Computed values

Formula  Symmetry  Functional  Result  experiment
fluorite-type magnesium fluoride  -  HSE06  calculated E_g^dir 9.41 eV  MgF2 (P42/mnm): optical gap 11.8 eV (single crystal, approximate one-photon absorption edge)
Au2HfS3  P-3m1  r2SCAN+rVV10  calculated E_g^dir 0.24 eV  -
Na5LaO4  Pmmn  r2SCAN0  calculated E_g^dir 4.50 eV; crystallographic density D_x 3.17 g/cc; energy relative to competing phases 100 meV per atom  -
BaCaZr2O6  Imm2  HSE06  calculated E_g^dir 5.31 eV  -
Ga3TiO6  C2/m  r2SCAN+U  calculated E_g^dir 2.75 eV  -
iron(II) thiocyanate  C2/m  HSE06  calculated E_g^dir 2.97 eV  -
MgZrN2  I41/amd  HSE06  calculated E_g^dir 1.60 eV  -
BeNiAlO4  P21/c  HSE06  calculated E_g^dir 2.47 eV; crystallographic density D_x 4.52 g/cc; energy relative to competing phases 71 meV per atom  -